Calculated properties

Ti$_{12}$Zn$_2$AlGa (Fm$\bar{3}$) by SevenNet-0 (machine-learned potential) => cell volume per atom 16.3 Å3/atom
Nb$_7$Ir$_6$(10$\bar{1}$1) surface (R$\bar{3}$m), 4.5 Å thick film by HSE => calculated E$_g$ 0.00 eV
BaAg$_6$In$_6$ (C2/m), neutral barium-on-indium antisite defect (site 3 of 3), 26-site supercell by HSE => DOS within ~0.4 eV of E$_F$ 0.301 states/eV per atom
HfFeIrGa (F$\bar{4}$3m), palladium dopant on an iridium site, on 1 of 8 sublattice sites by HSE => calculated largest spacing between adjacent energy levels near the Fermi level 0.573 eV, calculated electronic gap between occupied and empty levels 0.000 eV
Zr2IrCo3 (R-3m), neutral Co vacancy, 24-atom cell by GGA-PBEsol => DOS within ~0.4 eV of E$_F$ 1.242 states/eV per atom
ZrNbMoIr (F-43m), neutral Mo vacancy, 32-atom cell by HLE17 => DOS within ~0.4 eV of E$_F$ 0.692 states/eV per atom
WAl$_5$ (P6$_3$22), rhodium dopant on a tungsten site, on 1 of 8 sublattice sites by GGA-PBEsol (remark: doubtful) => substitution energy E$_{sub}$ -0.84 eV
Hf$_3$Mn$_2$Pd (P4/mmm) by MS-B86bl => calculated E$_g$ 0.00 eV
Ca$_2$AuGe$_2$(010) surface (C2/m), 8.9 Å thick film by r²SCAN+SOC (remark: doubtful: it includes the strain energy of another functional's geometry) => surface energy 1.09 J m⁻²
antiperovskite Sr$_3$GeO(001) surface (Pnma), 7.1 Å thick film by GGA-PBEsol => E$_{vac}$ − E$_{VBM}$ 2.03 eV
HfNi$_2$Cu(100) surface (I4/mmm), 7.5 Å thick film by HSE (remark: doubtful: it includes the strain energy of another functional's geometry) => surface energy 2.21 J m⁻²
Y5P4Sb (R-3m) by PET-OMat-S (machine-learned potential) => formation energy from the elements -1.55 eV atom⁻¹
Cd$_2$Zn$_5$S$_5$Se$_2$ (R3m), neutral oxygen interstitial, 42-site supercell by r²SCAN => maximum displacement of a host atom from its unrelaxed position 0.541 Å
Mg$_2$Pd$_5$Au$_5$ (C2/m) by TASK => DOS within ~0.4 eV of E$_F$ 0.316 states/eV per atom
Y3SbO7 (Cmcm), Hf substituting for Y (8-fold site), 1 in 12 by GGA-PBEsol (remark: doubtful: two programs disagree under PBEsol) => net magnetic moment of the simulation cell (spin only) 0.926 Bohr magnetons
ScPtNiSn (F$\bar{4}$3m) by r²SCAN => cell volume per atom 16.5 Å3/atom